{"formula": "Sn2Pt3S3Se7", "sg": "P3m1, #156", "case": "neutral platinum self-interstitial (Pt_i), 45-atom host supercell", "xc": "rVV10", "remark": "doubtful: the cells may differ in a second way, such as a distortion that only some of them made, so their differences needn't come from the stated change", "average DOS within approximately ±0.4 eV of the Fermi level [states/eV per atom]": 0.264}
{"formula": "Zr2TiCN2", "sg": "P3m1, #156", "xc": "DFT (LDA)", "average DOS within approximately ±0.4 eV of the Fermi level [states/eV per atom]": 0.320}
{"formula": "Sc6P2Te3S", "sg": "P-1, #2", "case": "selenium at the phosphorus position (SeP), 1 out of 6", "xc": "DFT (LDA)", "average DOS within approximately ±0.4 eV of the Fermi level [states/eV per atom]": 0.490}
{"formula": "Ba2Au3Cu", "sg": "Fmmm, #69", "case": "neutral gold vacancy (VAu) (site 1 of 2), 36-atom host supercell", "xc": "DFT-HSE06", "average DOS within approximately ±0.4 eV of the Fermi level [states/eV per atom]": 0.340}